AM05 run on ordered Sc₂Te₀.₅Se₂.₅ in C2 (remark: doubtful: it includes the strain energy of another functional's geometry) finished: heat of formation = -1.62 eV atom⁻¹
r2SCAN+SOC run on Ti₂Ir₆B in Fm3̄m finished: density of electronic states g(E) within roughly 0.4 eV on either side of the Fermi level = 0.373 states/eV per atom
HSE06 run on PtMn in P4/mmm, Ru substituting for Mn, 1 in 16 (remark: doubtful: it includes the strain energy of another functional's geometry) finished: substitution energy = 1.92 eV
GGA-PBEsol run on CsZn4As3 in P4/mmm, Rb substituting for Cs, 1 in 4 finished: density of electronic states g(E) within roughly 0.4 eV on either side of the Fermi level = 0.083 states/eV per atom
GGA-PBEsol run on Fe₂Sn₁₃ in P1̄ finished: cell volume per atom = 24.9 Å3/atom
OFR2 run on Ti₈C₄N₃O in R3̄m, neutral titanium vacancy (next to 3 C and 3 N), calculated in a cell of 32 atoms finished: density of electronic states g(E) within roughly 0.4 eV on either side of the Fermi level = 0.289 states/eV per atom
PET-OMAD-S (machine-learned potential) run on Ti₄AuZnC₂ in P6̄m2 finished: heat of formation = -0.68 eV atom⁻¹
r2SCAN+rVV10 run on InAl₅Sb₆ in Pm, neutral antimony vacancy (site 5 of 6), calculated in a cell of 24 atoms (remark: doubtful) finished: net μ_spin per cell = 0.332 μB, maximum spin magnetic moment on a single atom = 0.029 μB